Calculated properties

rev-vdW-DF2 predicts that fluorite-type Sn2Pt has an E_form of -0.3 eV per atom.
hybrid DFT (HSE06) gives TiNiPtAl [F-43m] an E_form of -0.9 eV per atom.
hybrid DFT (HSE06) predicts that ordered In0.75Al0.25P0.25As0.75 [#8] has a calculated minimum direct energy gap of 1.040 eV.
MACE-MPA-0 (machine-learned potential) gives intermetallic MgHf2Ti [#123] a C44 of 67.22 GPa, a Poisson's ratio (Voigt–Reuss–Hill average) of 0.311, a polycrystalline P-wave velocity of 4.125 km s⁻¹, a v_t (polycrystal) of 2.163 km s⁻¹ and a θ_D from the mean sound velocity of 261.1 K.
hybrid DFT (HSE06) predicts that InYSSe [#160] has a calculated minimum direct energy gap of 2.435 eV.
DFT (r2SCAN) predicts that TaPdGe (tantalum palladium germanide) [#189] has a mass per unit volume of 12.66 g cm⁻³, a nearest-neighbor distance averaged over all atoms of 2.552 Å, a lattice parameter a of 6.533 Å, a c lattice constant of 3.833 Å and a ⟨d_NN⟩ (Pd site, 12-fold coordination) of 2.815 Å.
B3PW91 predicts that K2YBiTe4 [P2/m] has a calculated electronic band gap of 2.6 eV.
GAM gives intermetallic V2W3 [#166] a cell volume per atom of 15 Å3/atom.
MACE-MPA-0 (machine-learned potential) predicts that BaCa4Te5 [C2/m] (-1.5% biaxial strain in the (001) plane) has a cell volume per atom of 34 Å3/atom.
rVV10 gives H2GaBr5 [P1] a m_e* of 0.58 m₀.
PET-OMAD-S (machine-learned potential) predicts that Cd2Rb2SSe2 [#12] has an E_form of -0.9 eV per atom.
hybrid DFT (HSE06) gives ordered CsSr0.5Ca0.5IBr2 [#139] (at the lattice parameters of Cs2SrMnI2Br4) a calculated minimum direct energy gap of 5.321 eV.
PBEsol+D3(BJ) gives B3N2P [I-4m2] (-0.8% uniaxial strain along [110]) a calculated electronic band gap of 1.1 eV.
DFT-PBEsol gives Ti4CSb2N [#164] a softest optical mode frequency at q = 0 (negative if unstable) of 83.66 1/cm, a basal-plane ρ_e-ph at 300 K of 16.63 μΩ·cm, a phonon contribution to the c-axis resistivity at 300 K of 34.86 μΩ·cm, a λ of 0.386 and an average distance an electron travels between collisions at 300 K of 6.228 nm.
SevenNet-l3i5 (machine-learned potential) gives TaNb2C3 (tantalum niobium carbide) [#187] (remark: without LO-TO splitting) a maximum zone-center phonon frequency (no LO-TO splitting) of 736 1/cm.
PBE0 gives ordered Mg0.25Cd0.25Hg0.5Se [#121] (uniaxial [100] strain of +1.6%) (remark: without LO-TO splitting) a maximum zone-center phonon frequency (no LO-TO splitting) of 271 1/cm.
hybrid DFT (HSE06) gives MgRb2SiSe4 [#121] an E_form of -1.1 eV per atom.
PET-MAD-S 1.6 (machine-learned potential) gives CaAuAs (calcium gold arsenide) [#187] (uniaxial [1-100] strain of +1.5%) a ΔE vs. the undeformed cell of 1.228 meV per atom and a uniaxial stress σ (positive in tension) of 1.203 GPa.
HSE12 gives NaIrS2 (sodium iridium sulfide) [#164] a calculated minimum direct energy gap of 2.813 eV.
DFT (LDA) predicts that Os2O5 (osmium oxide) [#12] has an average DOS within approximately ±0.2 eV of the Fermi level of 0.353 states/eV per atom.
DD-RSH-CAM gives ScCu2AlO4 (scandium copper aluminum oxide) [#164] a calculated electronic band gap of 4.3 eV.
LAK predicts that ordered Na0.5Li1.5ZrSe3 [#5] has a calculated electronic band gap of 1.6 eV.
BEEF-vdW gives MgP4 [P21/c] a calculated electronic band gap of 0.7 eV.
mBEEF predicts that TiHfZr2 [P4/mmm] (on the lattice of ScHfZr2) has an average DOS within approximately ±0.2 eV of the Fermi level of 1.664 states/eV per atom and a Fermi-surface average of v_F of 3.497 10⁵ m/s.
DFT-PBEsol predicts that Y2LaNO2 [#164] has a softest optical mode frequency at q = 0 (negative if unstable) of 112.4 1/cm, a basal-plane ρ_e-ph at 300 K of 19.41 μΩ·cm, a phonon contribution to the c-axis resistivity at 300 K of 23.90 μΩ·cm, a λ of 0.412 and an average distance an electron travels between collisions at 300 K of 10.97 nm.
hybrid DFT (HSE06) gives ScZn2BiO6 (scandium zinc bismuth oxide) [#146] a calculated minimum direct energy gap of 2.927 eV.
DFT (r2SCAN) predicts that intermetallic Ba2IrCu [#160] (remark: doubtful) has a Fermi-surface average of v_F of 2.716 10⁵ m/s.
DFT (r2SCAN) predicts that PbSnZnBeAs4 [#82] has a cell volume per atom of 24 Å3/atom.
r2SCAN+D3(BJ)-ATM gives YLuSi2O7 [C2] a calculated electronic band gap of 5.4 eV.
DFT (r2SCAN) gives Ag2ZnSiS4 [Pmn21] (-2% biaxial strain in the (001) plane) a cell volume per atom of 20 Å3/atom.
DFT (LDA) gives intermetallic HfFe5 [#216] (at 2.5 GPa) a cell volume per atom of 12 Å3/atom.
SCAN gives intermetallic ZrNb5 [#65] an average DOS within approximately ±0.2 eV of the Fermi level of 1.511 states/eV per atom.